First-principles data

With DFT-r2SCAN, we obtain for BaLaInO4 (Pca21) a rigidity modulus of 43.7 GPa, a modulus of elasticity of 116 GPa, a Poisson ratio of 0.32, a crystal density of 6.58 g/cm^3, a K of 110 GPa and an A^U of 0.23.